Computed values

At the r2SCAN+U level, MnVO₂ (R-3m) shows a theoretical energy band gap of 1.4 eV.
At the DFT-r2SCAN level, Sr₄Sm₄Ga₃AlO₁₆ (C2) (remark: 4f moments left out) shows a magnetic moment of 0.0 μ_B/atom.
According to r2SCAN+rVV10, CsKAl₆O₄N₄ (C222) has a formation enthalpy of -2.1 eV atom⁻¹.
At the DFT-r2SCAN level, Ca₆FeCrN₆ (Amm2) shows a magnetic moment of 0.0 μ_B/atom.